DFT results

(0001) surface of β-Si3N4 covered by 6.0 NH2 and 6.0 NH per nm², reaction N-MoF5* + N2H4 → N-MoF4(NHNH2)* + HF (co-reactant's ligand exchange; following N-H* + MoF6 → N-MoF5* + HF; the grafted Mo is bonded to one N of the surface; one surface proton has also moved), 1.50 nm² cell by r2SCAN+rVV10 → d_Mo-N (new bond, final state) 1.96 angstrom
AlN(0001), with NH2 on three in four of the top Al atoms and NH3 on the rest, reaction N-H* + MoF6 → N-MoF5* + HF, 1.00 nm² cell by r2SCAN+rVV10 (remark: other bonds change too; the polar slab has an unscreened field) → r(Mo–N) for the bond formed, product structure 1.79 angstrom